| Formula | Space group | Functional | CBM effective mass [mₑ] |
|---|---|---|---|
| Li2SiS3 | Cmc21 | r2SCAN | 0.66 |
| NaCdAs | Pnma | r²SCAN+rVV10 | 0.03 |